First-principles data

formula; space group; system; method; remark; surface energy [J/m2]
La2MnNiO6; P21/c; (010) surface, 10.8 Å film; BEEF-vdW; doubtful: it includes the strain energy of another functional's geometry; 1.2
Ti2GeO6; P42/mnm; (001) slab, thickness t = 17.6 Å; HSE06; -; 2.0
Zr2Ta2Rh; I4/mmm; (110) slab, thickness t = 9.4 Å; vdW-DF-C09; doubtful: it includes the strain energy of another functional's geometry; 2.5
ZrNiSi; Imm2; (100) surface, 7.8 Å film; LDA; doubtful: it includes the strain energy of another functional's geometry; 2.6
Fe7Ga3; C2/m; (100) surface, 12.7 Å film; PET-OMat-S (machine-learned potential); -; 1.7
Fe2Pd6Cu; Fmmm; (010) surface, 10.9 Å film; HSE06; doubtful: it includes the strain energy of another functional's geometry; 1.3
iridium monoboride; Pnma; (010) slab, thickness t = 7.7 Å; LDA; doubtful: it includes the strain energy of another functional's geometry; 2.6
Ca2AsI; R-3m; (11-20) slab, thickness t = 10.8 Å; CHGNet 0.3.0+D3(BJ) (machine-learned potential); -; 0.8
TaRu3Al2; P4/mmm; (110) slab, thickness t = 8.7 Å; LDA; doubtful: it includes the strain energy of another functional's geometry; 2.8
Ba2PtPd; P21/m; (010) surface, 9.2 Å film; PET-OMat-S (machine-learned potential); -; 0.5
Al5As3Sb2; Cm; (010) surface, 4.2 Å film; HSE06; -; 0.6
Mg5La2Y; I4/mmm; (110) slab, thickness t = 10.3 Å; PET-MAD-S 1.6 (machine-learned potential); -; 0.8
Cu3Au-type MnPt3; -; (311) slab, thickness t = 3.5 Å; SevenNet-0 (machine-learned potential); -; 1.8
Y2FeC2; C2/m; (001) surface, 5.6 Å film; r2SCAN; doubtful: the cell isn't fully relaxed; 1.8
Pt2Ni; I4/mmm; (001) surface, 22.0 Å film; HSE06; doubtful: it includes the strain energy of another functional's geometry; 1.7
Rh2Pt; P-3m1; (0001) slab, thickness t = 19.9 Å; PBEsol; -; 2.7
LaBi2Sb2; Cmcm; (100) slab, thickness t = 6.7 Å; r2SCAN; doubtful: it includes the strain energy of another functional's geometry; 0.4
PtCu2; P-3m1; (10-10) slab, thickness t = 9.2 Å; PET-MAD-S 1.6 (machine-learned potential); -; 1.9
K2PtH4; P42/mnm; (100) slab, thickness t = 5.6 Å; HSE06; -; 0.2
Ca2Zn3Al; Cm; (010) surface, 8.9 Å film; PBEsol; -; 1.1
lithium tungstate-IV; C2/c; (001) slab, thickness t = 12.5 Å; SevenNet-0+D3(BJ) (machine-learned potential); -; 0.8
iron platinum; C2/m; (100) slab, thickness t = 4.3 Å; r2SCAN; -; 1.8
NbRh; P4/mmm; (101) slab, thickness t = 9.1 Å; PET-OMAD-S (machine-learned potential); -; 2.2
SrSb2; P21/m; (010) slab, thickness t = 6.5 Å; r2SCAN; -; 0.6
NiAs-type aluminum phosphide; P63/mmc; (11-20) slab, thickness t = 5.4 Å; HSE06; doubtful: it includes the strain energy of another functional's geometry; 1.1
Nb8W; I4/mmm; (110) slab, thickness t = 13.8 Å; PET-OMAD-S (machine-learned potential); -; 2.1
ordered PbSn2S1.5Se1.5; P2/m; (110) slab, thickness t = 7.2 Å; r2SCAN+rVV10; -; 0.4
Sc2S3; C2/c; (010) surface, 5.4 Å film; HSE06; -; 0.5
HgZnSeTe; Pmn21; (100) surface, 6.4 Å film; r2SCAN+SOC; -; 0.2
RbCO2; Pbam; (010) slab, thickness t = 22.6 Å; PBEsol; -; 1.4
La3Fe2B2N3; I4/mmm; (100) slab, thickness t = 5.5 Å; r2SCAN; -; 1.6
Ca3Cu4Si2; C2/m; (010) slab, thickness t = 4.0 Å; r2SCAN; -; 1.1